Computed values

r2SCAN meta-GGA run on orthorhombic Ni₂NbTa₃(021) surface (space group Fmm2, no. 42), spin-unpolarized finished: surface energy per unit area = 2.9 J/m²
r2SCAN meta-GGA run on Ba3Hf5O13 (space group Pmma), (001) surface (remark: on (001), C next to Hf, H to O) finished: r2SCAN final-state (FS) energy of CH₄ split into neighbouring adsorbates = 0.95 eV